According to DFT (PBE), monoclinic Cs5RbBr6 (cesium rubidium bromide) (#10) has a bulk modulus of 13 GPa.
At the GW (G0W0@PBEsol) level, tetragonal ScGa2AlN4 (scandium gallium aluminum nitride) (#111) shows a calculated band gap of 3.7 eV.
At the rev-vdW-DF2 level, rhombohedral Si4C3Ge (#160) shows a volume of 13 Å³ per atom.
At the DFT (PBEsol) level, rhombohedral InAlPAs (#160) (remark: doubtful: it includes the strain energy of another functional's geometry) shows a formation energy of -0.3 eV per atom.
According to PET-MAD-S 1.6 (machine-learned potential), tetragonal Li2SrTa2Te7 (lithium strontium tantalum telluride) (#139) has a lowest optical phonon at the zone centre (negative if imaginary) of -66.84 cm⁻¹.
According to PET-OMAD-S (machine-learned potential), orthorhombic In8P7As (#42) (+2% (001) biaxial strain, out-of-plane dimension fixed) has an energy relative to the unstrained cell of 8.734 meV/atom and a mean in-plane stress, positive in tension of 2.584 GPa.
According to RPBE, tetragonal ZrSi5N8 (#82) (remark: doubtful) has an electron effective mass of 1.09 electron masses.
According to PBE+D3(BJ), CdI2-type tin diselenide (uniaxial [11-20] strain of +0.5%) has a mean transverse strain of -0.168 %.
At the DFT (PBEsol) level, wurtzite MgTe (P63mc) (+1.5% biaxial strain in the (0001) plane) shows an electron effective mass of 0.16 electron masses.
According to AM05, trigonal ZrSiC2 (#156) (remark: doubtful: it includes the strain energy of another functional's geometry) has a formation energy of 0.0 eV per atom.
At the PET-OMAD-S+D3(BJ) (machine-learned potential) level, monoclinic HfZrCl8 (hafnium zirconium chloride) (#3) (+1.5% (001) biaxial strain, out-of-plane dimension fixed) shows an energy relative to the unstrained cell of 1.355 meV/atom and a mean in-plane stress, positive in tension of 0.531 GPa.
According to DFT (PBEsol), monoclinic CSi3O8 (#5) has an electron effective mass of 0.52 electron masses.